DFT results

At the HISS level, C_Si–Ge_Si in β-silicon nitride (M_tot = 1 μ_B at q = -1, M_tot = 0 μ_B at q = -2) (remark: such barriers missed their lab check, and real ones can be far lower) shows a classical capture barrier from the configuration-coordinate curves (electron capture at charge -1) of 0.03 eV, a Marcus capture barrier (electron capture at charge -1) of 0.00 eV and a Marcus capture barrier (hole capture at charge -2) of 1.20 eV.
At the harmonic transition-state theory on r2SCAN+rVV10//rev-vdW-DF2 level, HI* → H* + I* on CH₂CHCHCH₂-precovered Ru(0001) (2.0 CH₂CHCHCH₂/nm²) (slab area 1.02 × 10⁻¹⁴ cm² per cell) (remark: the same calculation in rev-vdW-DF2 missed its lab check on clean surfaces' barriers; any barrier to entering the layer is left out) shows a log10 of the reaction probability per collision from the gas (300 °C, if the layer doesn't block it) of 0.0.
At the DFT-HSE06 level, Sc_Hf–Ti_Hf in monoclinic hafnium oxide (charge 0, spin 1/2, about C1 symmetry, nucleus: Sc with 7 O at 2.12 to 2.32 Å, part of the defect, 2.19 Å from the atom with the most spin) (remark: not checked against measurements; a lower, rearranged state exists) shows a quadrupole coupling eQVzz/h of ⁴⁵Sc of 15.1 MHz and a field-gradient asymmetry η of 0.23.
According to r2SCAN on r2SCAN+rVV10 geometries, a Cl atom (bonded to Al of the surface; accepting an H bond from O) of reacted HCl (split into Cl (on Al) and H (on O)) on clean α-Al₂O₃(1-102) surface (adsorption density 0.82 nm⁻²) (remark: other products may be lower) has a Bader charge of Cl (ground state) of -0.81 e, a Bader charge of Cl (with the core hole, counting its charge) of 0.02 e and an adsorbate's gain of Bader electrons with the core hole (which overstates the charge transfer) of 0.17.
According to PBEsol on HSE06 geometries, Sb_N in wurtzite aluminum nitride (q = +2, S = 1, approx. Cs point group) has a net spin on all the Al atoms of 0.37 electrons, a net spin on all the N atoms of 0.84 electrons and a net spin on all the Sb atoms of 0.79 electrons.
At the harmonic transition-state theory on RPBE//rev-vdW-DF2 level, the reaction ScCp3* → Sc(cyclo[CCHCHCHCH])Cp2* + H* on Al/Sc-terminated Al3Sc(111) precovered with 2.5 CH3CH(CH2)CH3 per nm² (2.03 nm² cell) (remark: may be too fast, as any rise to the separated fragments isn't counted; the reactant is unbound in this method, so this means little) shows a log10 of the forward rate constant in s⁻¹ (200 °C) of -1.0, a log10 of the forward rate constant in s⁻¹ (300 °C) of 1.3 and a log10 of the forward rate constant in s⁻¹ (400 °C) of 2.9.
At the optB88-vdW//rev-vdW-DF2 level, C₂H₅ on the (111) face of rhodium precovered by N,N′-dimethylacetamidinate at 2.5 per nm² (1.57 nm² cell, Me-amd: N,N'-dimethylacetamidinate) (remark: the same calculation in rev-vdW-DF2 missed its lab check on clean surfaces) shows a formation energy (against CH4(g) and H2(g)) of 0.91 eV.
At the DFT-HSE06 level, an N dangling bond backed by three Ga, with the N replaced by S, near the HfO₂/GaN(0001) interface (depth 1.2 Å in the GaN, N-polar (000-1) face against HfO₂, interface 2) (remark: one site in one model) shows a net spin moment (charge state 0) of 0.00 μB, a length of the S atom's shortest bond, to Ga (charge state 0) of 2.261 Å and an intrinsic atomic orbital (IAO) charge of the S atom (charge state 0) of -0.24 e.
According to r2SCAN on HSE06 geometries, vanadium (V, which isn't a vacancy) on Zr's site in monoclinic ZrO2 in P21/c (charge -1, spin 1, about C1 symmetry, nucleus: O with 2 Zr at 2.03 to 2.05 Å and 1 V at 2.05 Å, 2.05 Å from the atom with the most spin) (remark: in a test radical the isotropic part was over 25% off the all-electron value) has an isotropic ¹⁷O hyperfine coupling a of -0.43 MHz and an axial ¹⁷O hyperfine coupling b (A∥ = a + 2b) of 0.95 MHz.
According to optB88-vdW//rev-vdW-DF2, the elementary step N₂H₄* → 2 NH₂* on an Ir(111) slab with 1.2 EtCp/nm² precoverage (slab area 1.61 × 10⁻¹⁴ cm² per cell) (remark: the same calculation in rev-vdW-DF2 missed its lab check on clean surfaces' barriers; any barrier to entering the layer is left out) has an energy of the transition state relative to the gas-phase reactant of -1.04 eV.
According to DFT-r2SCAN, copper diffusing by the vacancy mechanism in NiSi₂ (nickel disilicide) in No. 225 (replacing silicon, with a silicon-site vacancy as its partner) (remark: not checked against measurements; activation energies built on it missed their lab check) has a migration barrier (in all three dimensions) of 1.59 eV and a top of the highest hop in which the guest moves (above the lowest guest-vacancy pair) of 1.59 eV.
According to HISS, vanadium incorporated on the gallium sublattice in monoclinic gallium oxide (Ga site, CN = 6 (O), d_avg = 2.00 Å, M = 0 μB (q = +2), 1 μB (q = +1), metastable at q = +2) (remark: such barriers missed their lab check, and real ones can be far lower) has a Marcus capture barrier (electron capture at charge +2) of 1.59 eV.